{"formula": "monoclinic indium gallium phosphide InGa2P3", "sg": "C2, no. 5", "xc": "PBEsol+D3(BJ)", "remark": "doubtful: it includes the strain energy of another functional's geometry", "formation energy [eV/atom]": -0.27}
{"formula": "monoclinic intermetallic NiPtAg4Cu10", "sg": "Pm, no. 6", "xc": "SevenNet-l3i5 (machine-learned potential)", "formation energy [eV/atom]": 0.08}